Compound; Space group; Functional; Result
F₇GeIn; P2₁; r²SCAN; "hole mass (along b) 5.2 m_e; hole mass (at 4° from a) 12 m_e"
Ag₃Bi₂CsK₂; R3̄m; r2SCAN+rVV10; "hole mass (in the ab plane) 0.79 m_e; hole mass (along c) 0.37 m_e"
AlCa₂NbO₆; P2₁/c; r²SCAN; "hole mass (at 20° from the normal to the ab plane) 3.7 m_e; hole mass (at 20° from a) 4.4 m_e; hole mass (along b) 4.8 m_e"
SnCl₄·2H₂O; Pbcn; r2SCAN+rVV10; "hole mass (along b) 0.90 m_e; hole mass (along a) 12 m_e; hole mass (along c) 23 m_e"
smithite (AgAsS2); C2/c; r²SCAN; "hole mass (at 4° from the normal to the bc plane) 1.3 m_e; hole mass (at 4° from c) 3.5 m_e; hole mass (along b) 3.9 m_e"
Ba₂S₄Si; P2₁/m; r2SCAN+rVV10; "hole mass (along b) 0.33 m_e; hole mass (along c) 4.9 m_e; hole mass (normal to the bc plane) 45 m_e"
BiTe₂; C2/m; r2SCAN+rVV10; "hole mass (along b) 0.11 m_e; hole mass (at 4° from a) 0.20 m_e; hole mass (at 4° from the normal to the ab plane) 1.1 m_e"
C₁₈H₂₈Br₂; P1̄; r2SCAN+rVV10; "hole mass (at 15° from c) 6.7 m_e; hole mass (at 18° from the normal to the bc plane) 14 m_e; hole mass (at 13° from the normal to the ac plane) 29 m_e"
CsLaGe2O6; C2/c; r²SCAN; "hole mass (at 19° from the normal to the ab plane) 2.9 m_e; hole mass (at 19° from a) 23 m_e; hole mass (along b) 24 m_e"
Cl₈KMn₂V; C2/m; r2SCAN+U+rVV10; "hole mass (along [101]) 3.1 m_e; hole mass (at 5° from [10−1]) 12 m_e; hole mass (along b) 16 m_e"
La₃N₆NpSr₂; C2/m; r²SCAN; "hole mass (along [10−1]) 3.5 m_e; hole mass (along [101]) 8.1 m_e; hole mass (along b) 19 m_e"
As₂MnSr₂; Cmc2₁; r2SCAN+rVV10; "hole mass (along b) 1.5 m_e; hole mass (along c) 1.8 m_e; hole mass (along a) 2.6 m_e"